Calculations on Sb migration by the vacancy mechanism in NbSi2 (P6222) (on Si's site, paired with a vacancy of Si, rich limits set by the pure elements or spontaneous vacancies, ignoring other compounds) with DFT (r2SCAN) (remark: this method missed its lab check; diffusion in real samples may be far faster) yield a diffusion activation energy at the equilibrium vacancy concentration under Nb-rich conditions of 2.15 eV and a diffusion activation energy at the equilibrium vacancy concentration under Si-rich conditions of 2.95 eV. Calculations on a vacancy–magnesium defect pair (Va$_{\mathrm{O}}$–Mg$_{\mathrm{Hf}}$) in ordered Hf$_{0.5}$Zr$_{0.5}$O$_{2}$ (Pc, No. 7) (O site, 2 Hf + 1 Zr neighbours at a mean 2.11 Å, net moment 1 μB at charge -1 and 0 μB at charge -2, metastable form at charge -2) with DD-r2SCAN yield a charge-state transition level (−/2−) referenced to the VBM of 5.24 eV and a charge-state transition level (−/2−) under the CBM of 1.10 eV. With TASK, we obtain for an O interstitial defect near the SiO$_{2}$–GaN(1-100) interface (site in a-SiO$_{2}$ at 0.5 Å from interface no. 1, coordinated by 2 Si in the 0 state and by 2 Si in the -2 state) (remark: one site in one model; a metastable level in HSE06; the defect moves or rebonds away from this site; the same calculation in HSE06 missed its lab check) a 0/-1 CTL relative to the GaN VBM of 2.64 eV. With r2SCAN + T-matrix and Boltzmann transport, we obtain for a carbon-on-oxygen substitution (C$_{\mathrm{O}}$) in alpha-alumina (R-3c, No. 167) (neutral defect with 2 unpaired electrons, concentration 1 × 10²⁰ cm⁻³, directionally averaged) (remark: this method missed its lab check; leaves out scattering by the defect's spin or reorientation) a lattice thermal conductivity κ$_{L}$ at 200 K of 69.4 W m-1 K-1, a lattice thermal conductivity κ$_{L}$ at 400 K of 25.8 W m-1 K-1 and a lattice thermal conductivity κ$_{L}$ at 600 K of 16.6 W m-1 K-1. With r2SCAN+rVV10, we obtain for an O atom (bonded to C; O-C 1.14 Å; one of 4 alike) of intact adsorbed dicobalt hexacarbonyl tert-butylacetylene on Ir(111), with a quarter layer of O in fcc hollows (2×2) (coverage 0.98 per nm²) (remark: at best metastable, as a reacted form is lower) a height h above the top non-H atom of the adsorbate-free slab of 4.1 Å. Calculations on a W atom (in C10H24N3W; bonded to 3 N, and to 2 O of the surface) of the adsorbed product of the step O-H* + W(NtBu)2(NMe2)2 → O-W(NtBu)2(NMe2)* + HNMe2 on hydroxylated monoclinic HfO2(-111), with 2.3 terminal OH and 2.3 bridging OH per nm² (coverage 0.76 per nm²) with HSE06 ΔSCF on r2SCAN+rVV10 geometries (remark: its lab check passed, but had no case like this; its calibration, in a metal, may not carry over; the product may have lower forms; less sure for a transition metal in a compound) yield a W 4f7/2 BE (vs. E$_{vac}$ of the adsorbate-free surface, one-point calibration to experiment) of 38.95 eV. With RPBE, we obtain for N/W(211) (single adatom) (remark: not checked against measurements) an adatom binding energy relative to the free atom (negative = bound) of -6.365 eV. With optB88-vdW//rev-vdW-DF2, we obtain for O/HfSi(210) (adatom, Si-terminated surface, b < c < a) (remark: the same calculation in rev-vdW-DF2 missed its lab check) a formation energy (reference species: H$_{2}$O(g), H$_{2}$(g)) of -1.88 eV. With r2SCAN+rVV10, we obtain for a Si atom (in CH3Cl2Si; bonded to C and 2 Cl, and to Ti of the surface) of reacted SiMeCl3 (split into CH3Cl2Si (on Ti) and Cl (on Ti)) on clean (100) surface of TiN (θ = 0.86 nm⁻²) (remark: other products may be lower) a bond distance R(Si–C) of 1.87 Å, a length of the shortest silicon–chlorine bond of 2.21 Å, a longest Si–Cl bond length of 2.23 Å, a Si–Ti bond length to the surface of 2.63 Å and a height h above the top non-H atom of the adsorbate-free slab of 2.5 Å. With ωB97M-V/SMD//B3LYP-D4, we obtain for the aqueous cleavage of the Si-O bond of Si(OH)3-OAs(OH)2 (a cluster model of arsenic-doped oxide) by H2PO4⁻ (3 further explicit waters, etchant at 1 mol/L, associative path) (remark: this method missed its lab check) a Gibbs free energy of the reactant complex relative to the separated reactants at 25 °C of 5.0 kJ mol⁻¹, a ΔG‡(TS1) vs. separated reactants (Si–O formation, 25 °C) of 41.8 kJ mol⁻¹, a G$_{rel}$ of the intermediate (adduct, 25 °C, separated reactants as reference) of 33.4 kJ mol⁻¹, a Gibbs energy of the Si–O cleavage/H-transfer transition state TS2 at 25 °C relative to the reactants at infinite separation of 56.7 kJ mol⁻¹ and a G(product complex) − G(separated reactants) at 25 °C of 1.2 kJ mol⁻¹. With r2SCAN+rVV10, we obtain for the reaction La(acnac)* + F* + Hacnac(g) → La(acnac)2* + HF(g) (acnac = 4-iminopent-2-en-2-olate) at a top La atom (originally bonded to 9 F) on LaF3(0001) (1.33 nm² cell) (remark: not checked against measurements; a state may be metastable) a ligand-uptake reaction energy of 0.53 eV. With LAK on r2SCAN geometries, we obtain for ZnO (P63mc) with Pb on 1.39% of the Zn sites (5.9×10²⁰ cm⁻³) (periodic array of neutral dopants, at the undoped r2SCAN lattice, no spin-orbit coupling) (remark: not checked against measurements; the conduction band edge is ill-defined) a shift with doping of the lowest-lying state of the split conduction band minimum (CBM) of -1.042 eV, a spectral weight of the lowest sublevel of the split CBM of 25 %, a dopant-induced shift of the second-lowest CBM sublevel of 0.268 eV and a spectral weight of the second-lowest sublevel of the split CBM of 74 %. With r2SCAN+rVV10 with HSE06 band edges, we obtain for a silicon-on-magnesium substitution (Si$_{\mathrm{Mg}}$) in cubic ordered Mg$_{0.75}$Cd$_{0.25}$Te (P-43m, No. 215) (alloy with ordered site occupancies) a zero-phonon line for hole capture in charge state 0 of 1.54 eV, a structural relaxation energy after a defect of charge 0 captures a hole of 0.34 eV, an average phonon energy ⟨ħω⟩ for hole trapping at a defect of charge 0 of 19 meV, a lower-bound Huang-Rhys factor for capture of a hole by the defect with charge 0 of 18.0, a crossing-point barrier for nonradiative multiphonon hole capture by the center in charge state 0 of 1.06 eV and an emission bandwidth at 300 K for hole capture by a center of charge 0 of 0.32 eV. With DFT-PBEsol, we obtain for an iron interstitial defect (Fe$_{\mathrm{i}}$) in wurtzite gallium nitride (P6$_{3}$mc, No. 186) (q = +1, 3 unpaired spins) an on-site force constant of Fe along the softest direction of 9.0 eV/Å², a Fe self-force constant in the principal direction of intermediate stiffness of 11.9 eV/Å² and an on-site spring constant k$_{max}$ of iron in the direction of greatest stiffness of 11.9 eV/Å². Calculations on the insertion reaction TaI$_{5}$ + GeH$_{2}$ → Ta(GeH$_{2}$I)I$_{4}$ in the gas phase with CCSD(T)//ωB97X-D3(BJ) (remark: the same calculation in ωB97M-V missed its lab check on transition metals' reaction enthalpies; the bond is only partly broken in the product) yield a heat of reaction ΔH at 298 K of -193.6 kJ mol⁻¹. With r2SCAN+rVV10, we obtain for one H atom on free-standing monolayer h-BN with a single B vacancy whose 3 rim atoms are replaced by O (at the transition state for passing through) a net spin moment of 1 Bohr magnetons.